Calculated properties

When Zn2InSbO6 (R3) is calculated with r2SCAN, harmonic, the root-mean-square displacement of In along one axis at 298 K by r2SCAN is 0.0644 Å.
We ran r2SCAN, harmonic on defect chalcopyrite zinc indium telluride and found that its root-mean-square displacement of In along one axis at 298 K by r2SCAN is 0.1254 Å.